First-principles data

heavily doped InGaZnO4 (R3m) in which 3.1×10²¹ selenium atoms per cm³ replace 6.25% of the oxygen atoms, crystal with Ga and Zn in separate layers, periodic array of neutral dopants, site beside 1 Ga and 3 Zn, at the undoped r2SCAN lattice, site symmetry 3m, no spin-orbit coupling; HSE06 on r2SCAN geometries (remark: not checked against measurements; another form is close in energy, and other methods may prefer it; the valence band edge is ill-defined); calculated mean energy of the lowest Se p level in the gap (above the valence band edge): 0.340 eV; calculated bottom of the lowest Se p level in the gap (above the valence band edge): 0.060 eV; calculated top of the lowest Se p level in the gap (above the valence band edge): 0.54 eV; filling of the lowest Se p level in the gap: 100 %; share on Se of the lowest Se p level in the gap: 34 %
first intermediate in the aqueous cleavage of the Si-O bond of Si(CH2Cl)(OH)2-OSiH3 (a cluster model of a low-k film or a silane's monolayer) by HF with H3O⁺, 3 further explicit waters, etchant at 1 mol/L, its parts already together, associative path; at this point: adduct; B3LYP-D4/C-PCM; Si-O distance (bond to the leaving group): 1.649 Å; Si-F distance (new bond): 1.704 Å; angle between the new bond and the bond to the leaving group: 94 degrees
dissociation step *COH → *OH + *C on the (10-11) facet of Ru; r2SCAN+rVV10//rev-vdW-DF2 (remark: not checked against measurements); reaction energy (each species adsorbed separately): -0.98 eV
CoSi2 (Fm-3m), Zr-on-Si substitution; r2SCAN + defect scattering theory (remark: not checked against measurements); residual resistivity in the dilute limit: 15.5 μΩ cm per at.%
freestanding (010)-oriented antipolar Pbca Hf0.5Zr0.5O2 thin film with a thickness of 6 cation layers, indices for lattice parameters 10.0, 5.2 and 5.1 Å, cation planes alternately Hf and Zr, ε_biaxial = -3%, pristine surfaces; one-shot HSE06 on r2SCAN+rVV10 orbitals and geometries (remark: not checked against measurements); surface energy (mean of both faces, relative to the equally strained crystal): 1.8 J/m2; energy relative to the bulk monoclinic (P21/c) phase without strain: 580.8 meV per cation; energy of the equally strained crystal that it was cut from relative to the bulk monoclinic (P21/c) phase without strain: 137.3 meV per cation
4H-CSi, As-C pair (As_Si–C_i), 4H polytype, charge 0, spin 1/2, on the hexagonal site of Si, about Cs symmetry, nucleus: C with 3 Si at 1.87 to 1.90 Å and 1 As at 1.90 Å, 3.0 Å from the atom with the most spin, mean of 2 alike; HSE06 hybrid DFT; principal ¹³C hyperfine value (smallest in size): 22.3 MHz; principal ¹³C hyperfine value (middle in size): 22.4 MHz; principal ¹³C hyperfine value (largest in size): 31.1 MHz; core-polarization part of the isotropic ¹³C hyperfine coupling: -2.39 MHz
wz-Al0.67Sc0.33N:Mg,Ti with 2.08% Mg and 2.08% Ti as percentages of all cation sites, zero pressure, one Al30Sc16TiMgN48 SQS; r2SCAN+rVV10 (remark: this method missed its lab check); electromechanical coupling kt²: 22.9 %
elementary step HI* → H* + I* over the silicon-terminated (112) facet of tetragonal MoSi2 with oxygen preadsorbed at 14.5 atoms nm⁻², surface cell area 1.24 nm²; harmonic transition-state theory on RPBE//rev-vdW-DF2 (remark: the layer has a lower arrangement that the search missed; the surface itself rearranges; may include a further rebuilding of the surface; any barrier to entering the layer is left out); log10 of the reaction probability per collision from the gas (300 °C, if the layer doesn't block it): -2.5